Computed values

amorphous As2Se3, reaction As-As + HF → As-F + H-As of one molecule with one As-As bond, at one 2.57 Å bond picked for a low transition state, with the attacked As bonded to 2 Se and 1 As, and the leaving As to 2 Se and 1 As at angles of 93° and 104° to the bond, with the molecule beside it, before it reacts / r2SCAN+rVV10 (remark: a learned potential made the glass) / As(attacked)–As(leaving) distance: 2.56 Å / interatomic distance from the attacked As center to the F of the reacting molecule: 5.64 Å / distance between the attacking molecule's fluorine and the transferring hydrogen: 0.96 Å / distance between the leaving As and the transferred H: 6.17 Å